The reaction Si-C + NH3 → Si-NH2 + H-C of one molecule with one Si-C bond in a-SiBCN containing 8 at.% H (Si28B24N54C8H10 cell) (at one 1.93 Å bond picked for a low transition state, with the attacked Si bonded to 3 N and 1 C, and the leaving C to 2 B and 2 Si at angles of 95°, 112° and 129° to the bond, in the product) was studied in r2SCAN+rVV10 (remark: the glass is a bond-switching model), where its Si(attacked)–C(leaving) distance equals 3.06 Å, its Si–N_mol distance at the attacked Si equals 1.72 Å, its separation of the migrating hydrogen from the molecule-derived nitrogen equals 2.15 Å and its distance d(C–H) between the leaving and transferred atoms equals 1.09 Å. nitrogen substituting for oxygen in amorphous indium gallium zinc oxide (In:Ga:Zn = 2:1:1) (at an O site originally bonded to Ga at 1.84 Å, Zn at 1.86 Å, In at 2.14 Å) was studied in HSE06 (relaxed in HSE06) (remark: a learned potential made the glass; not checked against measurements, and a related check on crystals missed; one site in one model), where its O-vacancy filling reaction energy vs. ½N2 (q_empty = 0, q_filled = -1, EF at CBM, favorable below zero) equals 0.26 eV and its O-vacancy filling reaction energy vs. ½N2 (q_empty = +2, q_filled = -1, EF at CBM, favorable below zero) equals 0.64 eV. An In atom (with a share of the trapped electrons; neighbours O at 2.06, 2.06, 2.12 and 2.23 Å; nearest metal Zn at 2.82 Å; 1.92 Å from the defect) at an O vacancy (charge 0; the missing O was bonded to 1 In and 3 Zn; nearest metals Zn at 1.5 Å, Zn at 1.7 Å, In at 1.9 Å, Zn at 2.5 Å and Zn at 3.6 Å) in amorphous In-Ga-Zn oxide (In:Ga:Zn = 1:1:4) was studied in r2SCAN (remark: such values missed their lab check, which had only other elements; a learned potential made the glass), where its ¹¹⁵In quadrupolar coupling constant C_Q equals -205 MHz and its asymmetry parameter of the nuclear quadrupole interaction equals 0.42. Within LAK ΔSCF on r2SCAN geometries, a Ga atom (neighbours O at 1.86, 1.86 and 1.86 Å; H at 1.54 Å; nearest metal Zn at 3.16 Å; 1.54 Å from the defect) at an O vacancy holding two H (charge 0; as two H on metals; the missing O was bonded to 2 In, 1 Ga and 1 Zn; nearest metals Zn at 2.0 Å, Ga at 2.4 Å, In at 2.5 Å, In at 2.5 Å and Ga at 3.3 Å) in amorphous InGaZnO4 of low density (4.75 g/cm³) (remark: not checked against measurements; a learned potential made the glass) is found to have a core-electron binding energy shift ΔCEBE of Ga 2p from the Ga mean in the defect-free film of -0.22 eV. the gas-phase dissociation SiEt2Cl⁻ → SiEt2 + Cl⁻ was studied in ωB97M-V//ωB97X-D3(BJ) (remark: not checked against measurements), where its dissociation energy D_0 equals 1.82 eV. a 6-atom Mn cluster on W(110) (unreacted with the surface) was studied in PBEsol (remark: the same calculation in r2SCAN+rVV10 missed its lab check), where its energy of the heaped or upright form less the flat-lying form equals 1.18 eV. An O atom (neighbours Zn at 1.97 Å (which has 3 O), Zn at 1.99 Å (4 O), In at 2.18 Å (6 O), In at 2.26 Å (6 O); 3.05 Å from the defect) at an O vacancy (charge +1; the missing O was bonded to 3 In and 1 Zn; nearest metals Zn at 1.7 Å, In at 2.1 Å, In at 2.4 Å, In at 2.7 Å and In at 3.4 Å) in amorphous InGaZnO_x (In/Ga/Zn molar ratio 3/1/2) was studied in LAK on r2SCAN geometries (remark: not checked against measurements; a learned potential made the glass; it may ionize in a larger cell; this form is never the stable one in HSE06), where its ¹⁷O isotropic hyperfine coupling constant equals -59.5 MHz, its principal ¹⁷O hyperfine coupling constant of smallest magnitude equals -50.5 MHz, its ¹⁷O hyperfine coupling Ayy (intermediate-magnitude principal value) equals -50.6 MHz and its largest-magnitude principal value of the ¹⁷O hyperfine tensor equals -77.5 MHz. Si-O scission by HF(aq) in Si(OH)3-OAl(OH)2(H2O) (Al silicate cluster) (3 further explicit waters, etchant at 1 mol/L, associative path) was studied in LC-ωPBE-D3(BJ)/SMD//B3LYP-D4 (remark: this method missed its lab check; in ωB97M-V/SMD it lies below a neighboring minimum, so is no barrier from that side; includes the metal's uptake of water; the metal may hold too few waters; forms with a further bridge, which can be much lower, were left out), where its TS2 free energy vs. free reactants (2 H transfers, 25 °C) equals 25.6 kJ mol⁻¹.